Calculated properties

DFT-r2SCAN gives a Ga atom (bonded to 4 O; 3.60 Å from the defect) at interstitial H (charge +1; as a hydroxyl; nearest metals Zn at 2.2 Å, In at 2.5 Å, In at 2.6 Å, Ga at 2.6 Å and In at 2.7 Å) in amorphous InGaZnO4 (remark: such values missed their lab check; a learned potential made the glass) a quadrupole coupling C_Q of ⁷¹Ga of -8.5 MHz and a field-gradient asymmetry η of 0.70.
LAK on r2SCAN geometries gives a Ga atom (bonded to 4 O at 1.81 to 1.88 Å) (the lower in coupling of 2 such) in amorphous In-Ga-Zn oxide (In:Ga:Zn = 2:2:1) (defect-free, quenched sample 6) (remark: such values missed their lab check; a learned potential made the glass) a quadrupole coupling C_Q of ⁷¹Ga of -16.7 MHz.
DFT-r2SCAN gives a Ga atom (bonded to 4 O; 3.74 Å from the defect) at an O vacancy (charge 0; the missing O was bonded to 3 Ga; nearest metals Ga at 1.5 Å, Ga at 1.7 Å, Ga at 2.2 Å, Ga at 3.3 Å and Ga at 3.5 Å) in non-crystalline Ga₂O₃ (remark: such values missed their lab check; a learned potential made the glass) a quadrupole coupling C_Q of ⁷¹Ga of 24.0 MHz and a field-gradient asymmetry η of 0.55.
LAK on r2SCAN geometries predicts that a Ga atom (neighbours O at 1.88, 1.92, 1.94 and 2.11 Å; H at 1.67 Å; nearest metal In at 3.00 Å; 1.67 Å from the defect) at an O vacancy holding one H (charge -1; as H on metal; the missing O was bonded to 3 In and 1 Ga; nearest metals In at 2.0 Å, Ga at 2.1 Å, In at 2.5 Å, In at 3.3 Å and In at 3.6 Å) in amorphous In-Ga oxide (In:Ga = 3:1) (remark: such values missed their lab check; a learned potential made the glass; it may ionize in a larger cell; metals trap two of the electrons, and in HSE06 such forms are almost never as stable as charge +1; includes a lasting rearrangement of the glass) has a quadrupole coupling C_Q of ⁷¹Ga of -16.0 MHz and a field-gradient asymmetry η of 0.73.
HSE06 on r2SCAN geometries gives a Ga atom (bonded to 5 O; to 4 O without the defect; 3.58 Å from the defect) at an O vacancy (charge +2; the missing O was bonded to 2 In, 1 Ga and 1 Zn; nearest metals Ga at 2.1 Å, In at 2.3 Å, Zn at 2.5 Å, In at 2.7 Å and Ga at 3.6 Å) in amorphous In-Ga-Zn-O (In:Ga:Zn = 1:3:2) (remark: such values missed their lab check; a learned potential made the glass; includes a lasting rearrangement of the glass) a quadrupole coupling C_Q of ⁷¹Ga of -19.7 MHz.
HSE06 on r2SCAN geometries predicts that a Ga atom (bonded to 4 O; 3.48 Å from the defect) at an O vacancy holding one H (charge -1; as H on metal; the missing O was bonded to 1 In and 2 Ga; nearest metals Ga at 1.9 Å, In at 2.0 Å, Ga at 2.4 Å, Ga at 3.4 Å and Ga at 3.6 Å) in amorphous In-Ga mixed oxide with a molar In-to-Ga ratio of 1:5 (remark: such values missed their lab check; a learned potential made the glass; metals trap two of the electrons, and in HSE06 such forms are almost never as stable as charge +1) has a quadrupole coupling C_Q of ⁷¹Ga of -22.8 MHz.